First-principles data

| Compound | Symmetry | Functional | Computed band gap [eV] | observed |
|---|---|---|---|---|
| Mg2SnS4 | Fd-3m | LAK | 1.36 | Mg2SnS4 (orthorhombic, Pnma): band gap 2.05 eV (approximate) |